First-principles data

Calculations on a single F-for-O substitution in an amorphous oxide with cation composition In:Ga:Zn = 1:3:2 (at an O site with original bond lengths of 1.84 and 1.85 Å (Ga–O) and 1.99 Å (Zn–O)) with HSE06 (relaxed in HSE06) (remark: a learned potential made the glass; not checked against measurements; one site in one model; one of its charges may have a lower form; the ion has left its site, so it's more like an interstitial near a neutral vacancy; it settled at another place or with other bonds) yield a trap depth E_c − E_t (−/+) of -0.38 eV.
Calculations on H interstitial in amorphous In-Hf-Zn-O (In:Hf:Zn = 3:1:2) (simulation cell of 145 atoms, sample ID 4) with HSE06 (relaxed in HSE06) (remark: a learned potential made the glass; not checked against measurements; the RPA puts such levels lower in energy) yield a depth of the (+1/-1) level below the conduction band edge with each charge state at its most stable site and only the hydride counted at -1 of -0.47 eV and a thermodynamic (+1/-1) level measured downwards from the conduction band minimum, with the site optimized separately for each charge state of -0.34 eV.
Calculations on interstitial H in non-crystalline In-Ge oxide of metal ratio In:Ge = 5:1 (per-site values, averaged) with HISS (remark: a learned potential made the glass; not checked against measurements) yield a (+1/-1) transition level below the conduction band minimum (only hydride configurations counted for charge -1) of -0.96 eV.
With HSE06, we obtain for interstitial O in non-crystalline In-Ga oxide of metal ratio In:Ga = 1:1 (at a site where it rests at charge 0 as a peroxide ion, with O bonded to Ga at 1.89 Å, In at 2.21 Å, and O bonded to In at 2.15 Å, Ga at 2.27 Å, In at 2.37 Å) (remark: a learned potential made the glass; not checked against measurements, and a related check on crystals missed; the RPA puts such levels lower in energy; one site in one model) a trap depth E_c − E_t (2−/0) of 1.21 eV.
Calculations on interstitial O in amorphous In-Ga-Zn oxide (In:Ga:Zn = 1:4:1) (at a site where it rests at charge 0 as a peroxide ion, with O bonded to Ga at 1.92 Å, Ga at 1.95 Å, and O bonded to Ga at 2.03 Å, Zn at 2.06 Å) with HISS (remark: a learned potential made the glass; not checked against measurements, and a related check on crystals missed; one site in one model; includes a lasting rearrangement of the glass) yield a trap depth E_c − E_t (2−/0) of 1.65 eV and a trap level E_t − E_v (2−/0) of 2.35 eV.
Calculations on W at an interstitial site in ordered Sc0.125Al0.875N (Cm) (atomically ordered alloy) with DD-RSH-CAM (remark: a lower state may be missing; spin-orbit coupling matters here, and is left out; less sure for a partly filled d or f shell; this method missed its lab check) yield a trap depth E_c − E_t (0/+) of 1.36 eV, a trap level E_t − E_v (2−/0) of 5.38 eV and a trap depth E_c − E_t (2−/0) of 0.63 eV.
Calculations on interstitial Ru in 2H-MoS2 (P63/mmc) with DD-RSH-CAM (remark: a lower state may be missing; less sure for a partly filled d or f shell; a charge may not be stable; this method missed its lab check) yield a trap depth E_c − E_t (2−/−) of 0.11 eV.
With HSE06, we obtain for a single Cl-for-O substitution in an amorphous oxide with cation composition In:Ga:Zn = 3:2:1 (O site originally coordinated by two Ga at 1.88 and 1.89 Å and two In at 2.25 and 2.29 Å) (remark: a learned potential made the glass; not checked against measurements; one site in one model; one of its charges may have a lower form; includes a lasting rearrangement of the glass) a trap depth E_c − E_t (−/+) of -0.61 eV.
Calculations on low-density amorphous InGaZnO4 (mass density 5.24 g/cm³) containing an O_i defect (at a site where it rests at charge 0 as a peroxide ion, with O bonded to Zn at 1.96 Å, Zn at 2.10 Å, In at 2.23 Å, and O bonded to Zn at 2.01 Å, In at 2.32 Å) with HSE06 (remark: a learned potential made the glass; not checked against measurements, and a related check on crystals missed; a single hole may be bound too weakly; one site in one model; a lower form exists) yield a trap depth E_c − E_t (2−/−) of 1.49 eV and a trap level E_t − E_v (2−/−) of 1.17 eV.
With HSE06 (relaxed in HSE06), we obtain for a single H trapped at an O vacancy in amorphous In–Sn–O with an In:Sn cation ratio of 9:1 (per-site values, averaged) (remark: a learned potential made the glass; not checked against measurements; the RPA puts such levels lower in energy; some of its traps are shallow in r2SCAN, and may ionise in a larger cell; leaves out sites that trap nothing; at some sites another trap is over 1 eV lower) a trap depth E_c − E_t (−/+) of -1.55 eV and a position of the +1/-1 charge-state transition below the conduction band bottom, once each charge state has taken any downhill hop of -1.59 eV.
Calculations on Er on W's site in 2H-WS2 (P63/mmc) with HSE06 (remark: a charge may not be stable; not checked against measurements; 4f levels left out) yield a trap depth E_c − E_t (3−/2−) of 0.03 eV.
Calculations on Ta at the Ge position in alpha-quartz germania (P3121) with DD-RSH-CAM (remark: spin-orbit coupling matters here, and is left out; less sure for a partly filled d or f shell; the host's gap may be too wide; this method missed its lab check) yield a trap depth E_c − E_t (−/+) of 1.59 eV.